r²SCAN+rVV10//rev-vdW-DF2 predicts that the surface reaction NH<sub>2</sub>N_ads → NH<sub>2</sub>_ads + N_ads on single-crystal Rh(100) (remark: the same calculation in rev-vdW-DF2 missed its lab check) has a forward barrier E<sub>a</sub>,fwd, referenced to the adsorbed reactant of 0.70 eV.
LAK on r²SCAN geometries predicts that a Zn atom (with a share of the trapped electrons; neighbours O at 1.96, 1.99 and 2.07 Å; nearest metal Ga at 2.55 Å; 1.65 Å from the defect) at an O vacancy (charge 0; the missing O was bonded to 1 Ga and 3 Zn; nearest metals Ga at 1.4 Å, Zn at 1.6 Å, Zn at 2.2 Å, Zn at 2.3 Å and Zn at 3.2 Å) in amorphous GaZnO_x (Ga/Zn = 1/2) (remark: such values missed their lab check; a learned potential made the glass) has a C_Q (e²qQ/h) of ⁶⁷Zn of 9.7 MHz and an electric field gradient asymmetry parameter of 0.53.
RPBE//r²SCAN+rVV10 predicts that the reaction 1/2 S2(g) → S(surface) on Si–Co–Si-terminated CoSi<sub>2</sub>(111) dosed from the pristine state to 0.9 adsorbed S per nm² (periodic surface cell, 1.10 nm² in area) (remark: not checked against measurements) has a ΔE<sub>r</sub> averaged over coverage from 0 to this value of -1.48 eV.
PW6B95-D3(BJ)//ωB97X-D3(BJ) predicts that the homogeneous gas-phase protolytic reaction between Al(CH<sub>3</sub>)<sub>2</sub>(OH) and H<sub>2</sub>O producing Al(CH<sub>3</sub>)(OH)<sub>2</sub> and CH<sub>4</sub> (remark: the same calculation in ωB97M-V missed its lab check on activation energies) has an enthalpy of activation at 298 K (singlet pathway, from separated reactants) of -9.0 kJ/mol.
r²SCAN+rVV10 with HSE06 band edges predicts that interstitial Co in rhombohedral Sb2Te3 in R-3m (in the growth that favours it most, with chemical potentials relative to the elements of -0.37 eV for Co) (remark: an unsure finite-size correction; a lower state may be missing; not checked against measurements) has a defect formation energy at the valence band maximum (q = +3) of 2.14 eV, a defect formation energy at the valence band maximum (q = +2) of 1.43 eV, a defect formation energy at the valence band maximum (q = +1) of 1.28 eV and a defect formation energy with E<sub>F</sub> halfway between the VBM and CBM of 1.50 eV.
rev-vdW-DF2 predicts that the reaction SiHCl3* → SiCl3* + H* on Si-terminated PtSi(011) (axes b < a < c) precovered with 3.8 PF3 per nm² (slab area 1.58 × 10⁻¹⁴ cm² per cell) (remark: this method missed its lab check on clean surfaces' barriers; the layer has a lower arrangement that the search missed) has a forward barrier E<sub>a</sub>,fwd, referenced to the adsorbed reactant of 0.44 eV, an E<sub>TS</sub> − E(gas-phase reactant) of -0.01 eV and a ΔΔE_TS (covered − clean, each vs. gas phase) of 0.06 eV.
r²SCAN+rVV10 gives a wurtzite AlN(0001) film sandwiched between two Pt(111) electrodes under short-circuit boundary conditions (8 cation planes thick, fcc Pt strained to fit the film, abrupt single-domain model, with 1/3 H added for each outermost cation at its top interface, polarized away from the top interface, at the interface that the polarization points away from) (remark: not checked against measurements; an electrode reconstructed) an areal density of N(film)–Pt(electrode) contacts of 8.0 per nm², a shortest N(film)–Pt(electrode) distance of 2.16 Å, an average N–Pt contact length (N in the film, Pt in the electrode) of 2.17 Å, an areal density of Al(film)–Pt(electrode) contacts of 8.0 per nm², a shortest Al(film)–Pt(electrode) distance of 2.98 Å and an average Al–Pt contact length (Al in the film, Pt in the electrode) of 2.98 Å.
RPBE//rev-vdW-DF2 gives the surface reaction IrH(PF<sub>3</sub>)<sub>4</sub>_ads → IrH(PF<sub>3</sub>)<sub>3</sub>_ads + PF<sub>3</sub>_ads on Ir(111) with a P precoverage of 5.0 × 10¹⁴ atoms/cm² (slab area 1.61 × 10⁻¹⁴ cm² per cell) (remark: the reactant is unbound in this method, so this means little) a forward barrier E<sub>a</sub>,fwd, referenced to the adsorbed reactant of 1.46 eV.
HSE06 predicts that Ca on Al's site next to Ca on Al's site in wurtzite AlN in P63mc (charge 0, spin 1, about C1 symmetry, nucleus: N with 2 Al at 1.84 to 1.85 Å and 2 Ca at 2.21 to 2.27 Å, with the most spin) has an isotropic part of the nitrogen-14 hyperfine tensor of 9.39 MHz, a dipolar hyperfine coupling T of ¹⁴N (A∥ = A<sub>iso</sub> + 2T) of 18.0 MHz, a ¹⁴N quadrupole coupling constant e²qQ/h of 5.82 MHz, an asymmetry parameter η of 0.29, a net spin within the atom's Voronoi cell of 0.779 electrons and a s-orbital spin population in the atom's PAW sphere of 0.017 electrons.
r2SCAN predicts that an In atom (bonded to 4 O; to 5 O without the defect; 2.37 Å from the defect) at an O vacancy (charge 0; the missing O was bonded to 2 In and 1 Ga; nearest metals In at 1.6 Å, Ga at 1.7 Å, In at 2.4 Å, Zn at 3.3 Å and In at 3.6 Å) in amorphous multicomponent oxide with In, Ga and Zn cations in a mole ratio of 5:1:6 (remark: not checked against measurements; a learned potential made the glass; it may ionize in a larger cell; with the core hole its sign may differ) has an initial-state In 1s core-level shift (CLS) from the mean In binding energy in the defect-free film of 0.41 eV and a defect-induced initial-state shift in the In 1s binding energy of the same atom of 0.37 eV.
PBEsol gives the band of the rock of CH3 bonded to N (the 2nd highest in wavenumber of 3 such; one mode per cell) at the reacting site after the step SiMe3(NMe2) → SiMe3* + NMe2* on clean β-Ga<sub>2</sub>O<sub>3</sub>(010) surface (computational cell 1.4 nm² in area) (remark: such values missed their lab check in r2SCAN+rVV10; the product may have lower forms) a wave number (harmonic) of 1142 cm⁻¹.
harmonic transition-state theory on rev-vdW-DF2 predicts that HCHO* → CH<sub>2</sub>* + O* on Si/Ti-terminated Ti<sub>5</sub>Si<sub>3</sub>(0001) (remark: this method missed its lab check on barriers; the program warned about an electronic state; an adsorbed atom has sunk below the surface) has a log10(k<sub>rev</sub>/s⁻¹) at 300 °C, per site at unit coverages of -16.5.
r²SCAN+rVV10//rev-vdW-DF2 predicts that the reaction CH3CH(CH3)OH* → CH3C(CH3)OH* + H* on Ru(0001) precovered with 1.3 cod per nm² (1.59 nm² cell, cod: 1,5-cyclooctadiene) (remark: the same calculation in rev-vdW-DF2 missed its lab check on clean surfaces' barriers; any barrier to entering the layer is left out) has an E<sub>TS</sub> − E(gas-phase reactant) of -0.10 eV.
r²SCAN with HSE06 band edges gives Au at an interstitial site in zinc-blende gallium phosphide (remark: a lower state may be missing) a highest stable charge state of 1 e and a lower end of the stable charge-state range of -1 e.
r2SCAN gives an O atom (bonded to 4 Zn; 3.00 Å from the defect) at an O vacancy with one H 3.0 Å away (charge -1; as H on metal; the missing O was bonded to 1 In and 2 Zn; the metals nearest to the vacant site are In at 1.5 Å, Zn at 1.7 Å, Zn at 2.6 Å, Ga at 3.1 Å and Zn at 3.1 Å) in amorphous In-Ga-Zn oxide (In:Ga:Zn = 1:1:4) (remark: not checked against measurements; a learned potential made the glass; metals trap two of the electrons, and in HSE06 such forms are almost never as stable as charge +1; without the cell's charged background, about 0.2 eV higher per unit of positive charge; with the core hole its sign may differ) an initial-state O 1s core-level shift (CLS) from the mean O binding energy in the defect-free film of -0.14 eV and a defect-induced initial-state shift in the O 1s binding energy of the same atom of -0.04 eV.
DD-PBE0 on HSE06 geometries gives the Se–Cl complex (Se<sub>Si</sub>–Cl<sub>i</sub>) in c-silicon (charge 0, spin 1/2, about Cs symmetry, nucleus: Cl with 1 Si at 2.06 Å, part of the defect, 3.03 Å from the atom with the most spin) (remark: probably depends on the cell's size; sensitive to the k-mesh) a quadrupolar coupling constant C<sub>Q</sub> of chlorine-35 of -28.7 MHz and a net spin within the atom's Voronoi cell of 0.017 electrons.
r²SCAN+rVV10 predicts that HfO<sub>2</sub> in the polar orthorhombic Pca2_1 structure with S substituted on 6.25% of the anion sites (0 GPa, relaxed Hf<sub>32</sub>O<sub>60</sub>S<sub>4</sub> supercell, single domain, 1-axis on the long axis, 3-axis on the polarization vector as defined from cubic fluorite) (remark: not checked against measurements) has an e33 of -1.78 C/m², an e31 of -1.21 C/m², an e32 of -1.81 C/m², an e15 of -0.28 C/m² and an e24 of 0.48 C/m².
DD-PBE0 on HSE06 geometries gives the Al–H complex (Al<sub>Zr</sub>–H<sub>i</sub>) in monoclinic zirconia (charge +1, spin 1/2, about C1 symmetry, nucleus: O with 4 Zr at 2.15 to 2.33 Å, 2.54 Å from the atom with the most spin) (remark: a lower, rearranged state exists) an isotropic hyperfine interaction with the oxygen-17 nucleus of -5.54 MHz, an axial component of the ¹⁷O hyperfine tensor, (A∥ − A<sub>iso</sub>)/2 of -4.27 MHz, a ¹⁷O NQCC of -0.83 MHz and a net spin within the atom's Voronoi cell of 0.022 electrons.
r²SCAN ΔSCF on r²SCAN+rVV10 geometries gives a Cl atom (in Cl3Ti; bonded to Ti; Cl-Ti 2.21 Å) of the adsorbed product of the step TiCl4 → TiCl3* + Cl* on bare MgO(100) surface (coverage = 0.71/nm2) (remark: its lab check passed, but had no case like this; the product may have lower forms) a BE(Cl 2p3/2) relative to E<sub>vac</sub> of the surface prior to adsorption (single-line experimental calibration) of 203.31 eV.
RPBE//rev-vdW-DF2 gives the decomposition of CH<sub>3</sub>C(O)CHC(CH<sub>2</sub>)O* to CH<sub>2</sub>C(O)CHC(CH<sub>2</sub>)O* and H* on the Sc/Si-terminated (010) surface of ScSi indexed with c < a < b (remark: not checked against measurements) a reaction energy at infinite separation of the adsorbed species of 0.09 eV.
optB88-vdW//rev-vdW-DF2 gives the reaction AlH(CH3)2* → AlH(CH3)* + CH3* on Al-terminated θ-CuAl2(001) precovered with 3.8 (Cp) per nm² (slab area 1.83 × 10⁻¹⁴ cm² per cell) (remark: the same calculation in rev-vdW-DF2 missed its lab check on clean surfaces' barriers; the surface itself rearranges; an adsorbed state may be short-lived; the barrier may be far too high, as the path may not begin at the reactant's lowest pose; the saddle has no imaginary mode on a rigid slab; the layer rearranges into a higher form than its reference, and a lower one may exist; the search may have missed a lower arrangement of the layer) a forward barrier E<sub>a</sub>,fwd, referenced to the adsorbed reactant of 1.28 eV and a reverse activation barrier from the separately adsorbed products of 0.20 eV.
RPBE ΔSCF on r²SCAN+rVV10 geometries gives an O atom (bonded to C and Ru, and to 2 Mo of the surface) of intact adsorbed Ru(acac)3 on bare Mo(110) surface (coverage = 0.65/nm2) (remark: not checked against measurements; partly dissociated, with a bond stretched by over 18%; at best metastable, as a reacted form is lower) a shift in O 1s core ionisation energy (binding energy plus adsorbate-free surface work function) relative to oxygen attached to 2 H in H<sub>2</sub>O gas of -3.72 eV.
PBE0-D3(BJ)/SMD//B3LYP-D4 with no outer waters predicts that [V(H<sub>2</sub>O)<sub>6</sub>]³⁺ + NH<sub>2</sub>OH ⇌ [V(NH<sub>2</sub>OH)(H<sub>2</sub>O)<sub>5</sub>]³⁺ + H<sub>2</sub>O in water (ligand, in any protonation state: hydroxylamine) (remark: the same calculation in ωB97M-V/SMD missed its lab check; the method's mean absolute error on like measurements is 10.0 log units) has a log K for binding at 25 °C of 9.4.
r²SCAN on r²SCAN+rVV10 geometries predicts that a W atom (in F4W; bonded to 4 F, and to 2 O of the surface) of the adsorbed product of the step O-H* + O-WF5* → (O)2WF4* + HF (earlier: WF6 binds at O-H and loses F as HF) on α-cristobalite SiO<sub>2</sub>(101) slab with single (Q3) silanols at a coverage of 4.9 nm⁻² (coverage = 0.61/nm2) (remark: the product may have lower forms; less sure, as electrons probably drifted into a level that the hole pulls down) has a net Bader charge of the core-ionized tungsten atom, core-hole charge included of 3.17 e and an increase in the adsorbate's Bader electron population with the core hole (an overestimate of the charge transfer) of 0.65.